Simulation summary

compound  system  method  remark  initial-state oxygen 1s core-electron binding energy minus its mean value in the film without defects [eV]  defect-induced initial-state shift in the O 1s binding energy of the same atom [eV]
amorphous In-Ga-Zn oxide (In:Ga:Zn = 2:3:1)  O atom (bonded to 2 In and 1 Ga; 3.39 Å from the defect) at an O vacancy (charge +2; the missing O was bonded to 1 In and 2 Ga; nearest metals In at 1.9 Å, Ga at 2.5 Å, Ga at 2.6 Å, Ga at 3.0 Å and Ga at 3.3 Å)  r2SCAN  not checked against measurements; a learned potential made the glass; without the cell's charged background, about 0.2 eV higher per unit of positive charge; with the core hole its sign may differ  0.30  0.15
In-Ga-O in the amorphous phase (In:Ga at. ratio 1:5)  O atom (bonded to 3 Ga; 3.91 Å from the defect) at an O vacancy (charge 0; the missing O was bonded to 3 Ga; nearest metals Ga at 1.5 Å, Ga at 1.8 Å, Ga at 2.4 Å, Ga at 2.9 Å and In at 3.6 Å)  r2SCAN  not checked against measurements; a learned potential made the glass; with the core hole its sign may differ  0.22  -0.01
Ga-Zn-O in the amorphous phase (Ga:Zn at. ratio 2:1)  O atom (bonded to 3 Ga and 1 Zn; 2.93 Å from the defect) at an O vacancy (charge +2; the missing O was bonded to 3 Ga; nearest metals Ga at 2.3 Å, Ga at 2.4 Å, Ga at 2.7 Å, Zn at 2.9 Å and Ga at 3.1 Å)  r2SCAN  not checked against measurements; a learned potential made the glass; includes a lasting rearrangement of the glass; without the cell's charged background, about 0.2 eV higher per unit of positive charge; with the core hole its sign may differ  1.50  0.30
In-Zn-O in the amorphous phase (In:Zn at. ratio 2:1)  O atom (bonded to 3 In; 2.87 Å from the defect) at an O vacancy (charge +2; the missing O was bonded to 4 In and 1 Zn; nearest metals In at 2.3 Å, In at 2.3 Å, Zn at 2.4 Å, In at 2.4 Å and In at 2.5 Å)  r2SCAN  not checked against measurements; a learned potential made the glass; without the cell's charged background, about 0.2 eV higher per unit of positive charge; with the core hole its sign may differ  0.54  0.90
amorphous In-Ga oxide (In:Ga = 1:2)  O atom (bonded to 3 Ga; 3.25 Å from the defect) at an O vacancy (charge +2; the missing O was bonded to 3 Ga; nearest metals Ga at 2.2 Å, Ga at 2.6 Å, Ga at 2.6 Å, Ga at 3.1 Å and Ga at 3.2 Å)  r2SCAN  not checked against measurements; a learned potential made the glass; includes a lasting rearrangement of the glass; without the cell's charged background, about 0.2 eV higher per unit of positive charge; with the core hole its sign may differ  0.07  0.04
InGaZnO4 with an amorphous structure  O atom (neighbours Ga at 2.02 Å (which has 5 O), In at 2.08 Å (5 O), In at 2.10 Å (5 O), Zn at 2.40 Å (5 O); 2.55 Å from the defect) at an O vacancy with one H 2.2 Å away (charge -1; as H on metal; the missing O was bonded to 1 In, 1 Ga and 1 Zn; the metals nearest to the vacant site are In at 1.6 Å, Ga at 1.7 Å, Zn at 2.5 Å, Zn at 2.7 Å and Ga at 3.7 Å)  r2SCAN  not checked against measurements; a learned potential made the glass; metals trap two of the electrons, and in HSE06 such forms are almost never as stable as charge +1; without the cell's charged background, about 0.2 eV higher per unit of positive charge; with the core hole its sign may differ  -0.24  -1.04
amorphous indium gallium zinc oxide with an atomic ratio of In:Ga:Zn = 3:2:1  O atom (bonded to 2 Ga and 1 Zn; to 1 In, 2 Ga and 1 Zn without the defect; 1.68 Å from the defect) at interstitial H (charge +1; as a hydroxyl; nearest metals Ga at 2.4 Å, Ga at 2.6 Å, Ga at 2.6 Å, In at 2.6 Å and In at 2.9 Å)  r2SCAN  not checked against measurements; a learned potential made the glass; without the cell's charged background, about 0.2 eV higher per unit of positive charge; with the core hole its sign may differ  0.27  0.18
amorphous indium gallium zinc oxide with an atomic ratio of In:Ga:Zn = 1:3:2  O atom (bonded to 2 In, 1 Ga and 1 Zn; 3.36 Å from the defect) at interstitial H (charge -1; as H on metal; nearest metals Zn at 1.6 Å, Ga at 1.9 Å, Ga at 2.7 Å, Zn at 2.7 Å and Zn at 3.6 Å)  r2SCAN  not checked against measurements; a learned potential made the glass; usually not the lowest form at this charge; without the cell's charged background, about 0.2 eV higher per unit of positive charge; with the core hole its sign may differ  -0.29  -0.10
amorphous indium gallium zinc oxide with an atomic ratio of In:Ga:Zn = 1:3:6  O atom (bonded to 1 In and 3 Zn; 3.81 Å from the defect) at interstitial H (charge -1; as a hydroxyl; nearest metals Zn at 2.6 Å, Zn at 2.6 Å, Zn at 2.6 Å, Ga at 2.7 Å and Zn at 2.7 Å)  r2SCAN  not checked against measurements; a learned potential made the glass; metals trap two of the electrons, and in HSE06 such forms are almost never as stable as charge +1; includes a lasting rearrangement of the glass; without the cell's charged background, about 0.2 eV higher per unit of positive charge; with the core hole its sign may differ  -0.04  -0.15
In-Ga-O in the amorphous phase (In:Ga at. ratio 2:1)  O atom (bonded to 3 In and 1 Ga; to 2 In and 1 Ga without the defect; 2.74 Å from the defect) at an O vacancy with one H 2.6 Å away (charge -1; as H on metal; the missing O was bonded to 2 In and 1 Ga; the metals nearest to the vacant site are In at 1.4 Å, In at 1.9 Å, Ga at 2.2 Å, In at 3.4 Å and In at 3.4 Å)  r2SCAN  not checked against measurements; a learned potential made the glass; metals trap two of the electrons, and in HSE06 such forms are almost never as stable as charge +1; without the cell's charged background, about 0.2 eV higher per unit of positive charge; with the core hole its sign may differ  -0.76  -0.62
amorphous indium gallium zinc oxide with an atomic ratio of In:Ga:Zn = 1:1:2  O atom (bonded to 4 In; 2.95 Å from the defect) at an O vacancy with one H 4.3 Å away (charge -1; as H on metal; the missing O was bonded to 2 In and 2 Zn; the metals nearest to the vacant site are In at 1.7 Å, Zn at 1.9 Å, Zn at 2.0 Å, Zn at 2.6 Å and Zn at 3.3 Å)  r2SCAN  not checked against measurements; a learned potential made the glass; it may ionize in a larger cell; metals trap two of the electrons, and in HSE06 such forms are almost never as stable as charge +1; includes a lasting rearrangement of the glass; without the cell's charged background, about 0.2 eV higher per unit of positive charge; with the core hole its sign may differ  0.02  -0.11
In2O3 with an amorphous structure  O atom (bonded to 3 In; 3.56 Å from the defect) at an O vacancy with one H 2.8 Å away (charge -1; as H on metal; the missing O was bonded to 4 In; the metals nearest to the vacant site are In at 1.8 Å, In at 2.1 Å, In at 2.1 Å, In at 2.6 Å and In at 3.7 Å)  r2SCAN  not checked against measurements; a learned potential made the glass; it may ionize in a larger cell; metals trap two of the electrons, and in HSE06 such forms are almost never as stable as charge +1; without the cell's charged background, about 0.2 eV higher per unit of positive charge; with the core hole its sign may differ  -0.34  -0.16
Ga-Zn-O in the amorphous phase (Ga:Zn at. ratio 1:5)  O atom (bonded to 4 Zn; 2.92 Å from the defect) at interstitial H (charge -1; as H on metal; nearest metals Zn at 1.7 Å, Zn at 2.0 Å, Zn at 2.4 Å, Zn at 2.5 Å and Zn at 2.9 Å)  r2SCAN  not checked against measurements; a learned potential made the glass; usually not the lowest form at this charge; without the cell's charged background, about 0.2 eV higher per unit of positive charge; with the core hole its sign may differ  -0.22  -0.10
In-Zn-O in the amorphous phase (In:Zn at. ratio 1:2)  O atom (bonded to 4 Zn; 3.35 Å from the defect) at an O vacancy holding two H (charge 0; as two H on metals; the missing O was bonded to 1 In and 3 Zn; nearest metals Zn at 1.8 Å, In at 1.8 Å, Zn at 2.2 Å, Zn at 2.7 Å and In at 3.2 Å)  r2SCAN  not checked against measurements; a learned potential made the glass; with the core hole its sign may differ  0.21  -0.08
Ga-Zn-O in the amorphous phase (Ga:Zn at. ratio 1:2)  O atom (bonded to 1 Ga and 2 Zn; 3.22 Å from the defect) at an O vacancy with one H 2.4 Å away (charge -1; as H on metal; the missing O was bonded to 1 Ga and 3 Zn; the metals nearest to the vacant site are Zn at 1.6 Å, Ga at 1.8 Å, Zn at 2.0 Å, Zn at 2.5 Å and Zn at 3.5 Å)  r2SCAN  not checked against measurements; a learned potential made the glass; metals trap two of the electrons, and in HSE06 such forms are almost never as stable as charge +1; without the cell's charged background, about 0.2 eV higher per unit of positive charge; with the core hole its sign may differ  0.21  -0.16
amorphous indium gallium zinc oxide with an atomic ratio of In:Ga:Zn = 2:1:3  O atom (bonded to 2 In, 1 Ga and 1 Zn; 3.05 Å from the defect) at an O vacancy (charge +2; the missing O was bonded to 2 In and 2 Zn; nearest metals In at 2.3 Å, In at 2.6 Å, Zn at 2.7 Å, Zn at 3.0 Å and Zn at 3.1 Å)  r2SCAN  not checked against measurements; a learned potential made the glass; without the cell's charged background, about 0.2 eV higher per unit of positive charge; with the core hole its sign may differ  0.36  0.28
In-Ga-O in the amorphous phase (In:Ga at. ratio 3:1)  O atom (bonded to 3 In and 1 Ga; 3.74 Å from the defect) at interstitial H (charge +1; as a hydroxyl; nearest metals In at 2.6 Å, In at 2.6 Å, In at 2.6 Å, In at 2.8 Å and In at 3.2 Å)  r2SCAN  not checked against measurements; a learned potential made the glass; includes a lasting rearrangement of the glass; without the cell's charged background, about 0.2 eV higher per unit of positive charge; with the core hole its sign may differ  0.01  0.00
amorphous In-Ga-Zn oxide (In:Ga:Zn = 1:4:1)  O atom (bonded to 3 Ga; 3.71 Å from the defect) at an O vacancy (charge +2; the missing O was bonded to 3 In and 1 Ga; nearest metals In at 2.4 Å, In at 2.5 Å, In at 2.5 Å, Ga at 2.5 Å and Ga at 3.2 Å)  r2SCAN  not checked against measurements; a learned potential made the glass; includes a lasting rearrangement of the glass; without the cell's charged background, about 0.2 eV higher per unit of positive charge; with the core hole its sign may differ  -0.28  -0.37
Ga-Zn-O in the amorphous phase (Ga:Zn at. ratio 1:1)  O atom (bonded to 1 Ga and 3 Zn; 3.50 Å from the defect) at interstitial H (charge +1; as a hydroxyl; nearest metals Ga at 2.4 Å, Zn at 2.6 Å, Ga at 2.7 Å, Zn at 2.9 Å and Ga at 3.1 Å)  r2SCAN  not checked against measurements; a learned potential made the glass; without the cell's charged background, about 0.2 eV higher per unit of positive charge; with the core hole its sign may differ  0.63  0.03
amorphous In-Ga-Zn oxide (In:Ga:Zn = 10:1:1)  O atom (bonded to 3 In; 3.21 Å from the defect) at interstitial H (charge -1; as H on metal; nearest metals Zn at 1.8 Å, In at 1.9 Å, In at 2.9 Å, In at 3.3 Å and In at 3.4 Å)  r2SCAN  not checked against measurements; a learned potential made the glass; the structure isn't a minimum in HSE06; usually not the lowest form at this charge; without the cell's charged background, about 0.2 eV higher per unit of positive charge; with the core hole its sign may differ  -0.28  -0.06
amorphous In-Ga-Zn oxide (In:Ga:Zn = 3:1:2)  O atom (bonded to 3 In and 1 Zn; 2.65 Å from the defect) at an O vacancy (charge +2; the missing O was bonded to 2 In and 1 Zn; nearest metals Zn at 2.2 Å, In at 2.3 Å, In at 2.4 Å, Zn at 2.7 Å and In at 3.0 Å)  r2SCAN  not checked against measurements; a learned potential made the glass; includes a lasting rearrangement of the glass; without the cell's charged background, about 0.2 eV higher per unit of positive charge; with the core hole its sign may differ  0.18  0.23
amorphous In-Ga-Zn oxide (In:Ga:Zn = 2:1:1)  O atom (bonded to 1 In, 1 Ga and 2 Zn; 2.60 Å from the defect) at an O vacancy holding one H (charge -1; as H on metal; the missing O was bonded to 2 In and 1 Ga; nearest metals In at 2.0 Å, In at 2.1 Å, Ga at 2.1 Å, Zn at 2.7 Å and Zn at 3.2 Å)  r2SCAN  not checked against measurements; a learned potential made the glass; it may ionize in a larger cell; metals trap two of the electrons, and in HSE06 such forms are almost never as stable as charge +1; without the cell's charged background, about 0.2 eV higher per unit of positive charge; with the core hole its sign may differ  -0.24  -0.20
amorphous indium gallium zinc oxide with an atomic ratio of In:Ga:Zn = 1:2:1  O atom (bonded to 2 Ga and 1 Zn; 2.90 Å from the defect) at an O vacancy holding one H (charge +1; as H on metal; the missing O was bonded to 2 In and 1 Ga; nearest metals Ga at 1.9 Å, In at 2.3 Å, In at 2.3 Å, Zn at 3.0 Å and In at 3.7 Å)  r2SCAN  not checked against measurements; a learned potential made the glass; without the cell's charged background, about 0.2 eV higher per unit of positive charge; with the core hole its sign may differ  -0.20  0.11
Ga-Zn-O in the amorphous phase (Ga:Zn at. ratio 5:1)  O atom (bonded to 4 Ga; to 3 Ga without the defect; 3.72 Å from the defect) at an O vacancy (charge +2; the missing O was bonded to 3 Ga; nearest metals Ga at 2.3 Å, Ga at 2.3 Å, Ga at 2.9 Å, Ga at 3.0 Å and Zn at 3.3 Å)  r2SCAN  not checked against measurements; a learned potential made the glass; includes a lasting rearrangement of the glass; without the cell's charged background, about 0.2 eV higher per unit of positive charge; with the core hole its sign may differ  0.67  0.14
Ga2O3 with an amorphous structure  O atom (bonded to 3 Ga; 3.66 Å from the defect) at an O vacancy (charge +2; the missing O was bonded to 3 Ga; nearest metals Ga at 1.9 Å, Ga at 2.2 Å, Ga at 2.9 Å, Ga at 3.0 Å and Ga at 3.2 Å)  r2SCAN  not checked against measurements; a learned potential made the glass; includes a lasting rearrangement of the glass; without the cell's charged background, about 0.2 eV higher per unit of positive charge; with the core hole its sign may differ  0.17  0.21
In-Ga-O in the amorphous phase (In:Ga at. ratio 1:1)  O atom (bonded to 3 In and 1 Ga; 3.91 Å from the defect) at an O vacancy holding two H (charge +2; as one H on metal and a hydroxyl; the missing O was bonded to 2 In and 2 Ga; nearest metals Ga at 2.0 Å, In at 2.3 Å, Ga at 2.3 Å, In at 3.0 Å and In at 3.3 Å)  r2SCAN  not checked against measurements; a learned potential made the glass; without the cell's charged background, about 0.2 eV higher per unit of positive charge; with the core hole its sign may differ  -0.25  0.10
amorphous In-Ga-Zn oxide (In:Ga:Zn = 5:1:6)  O atom (bonded to 2 In and 2 Zn; 2.76 Å from the defect) at interstitial H (charge -1; as a hydroxyl; nearest metals Zn at 2.2 Å, Zn at 2.4 Å, In at 2.5 Å, Zn at 2.7 Å and In at 2.7 Å)  r2SCAN  not checked against measurements; a learned potential made the glass; it may ionize in a larger cell; metals trap two of the electrons, and in HSE06 such forms are almost never as stable as charge +1; without the cell's charged background, about 0.2 eV higher per unit of positive charge; with the core hole its sign may differ  -0.22  0.20
amorphous indium gallium zinc oxide with an atomic ratio of In:Ga:Zn = 4:1:1  O atom (bonded to 3 In; 2.61 Å from the defect) at an O vacancy with one H 2.5 Å away (charge -1; as H on metal; the missing O was bonded to 4 In; the metals nearest to the vacant site are In at 1.9 Å, In at 2.0 Å, In at 2.0 Å, In at 2.4 Å and In at 3.7 Å)  r2SCAN  not checked against measurements; a learned potential made the glass; the structure isn't a minimum in HSE06; it may ionize in a larger cell; metals trap two of the electrons, and in HSE06 such forms are almost never as stable as charge +1; includes a lasting rearrangement of the glass; without the cell's charged background, about 0.2 eV higher per unit of positive charge; with the core hole its sign may differ  -0.24  -0.30
amorphous indium gallium zinc oxide with an atomic ratio of In:Ga:Zn = 2:1:2  O atom (bonded to 3 In and 1 Zn; 3.47 Å from the defect) at an O vacancy (charge 0; the missing O was bonded to 1 Ga and 3 Zn; nearest metals Zn at 1.2 Å, Ga at 1.9 Å, Zn at 2.3 Å, Zn at 2.6 Å and Zn at 3.6 Å)  r2SCAN  not checked against measurements; a learned potential made the glass; with the core hole its sign may differ  0.60  0.14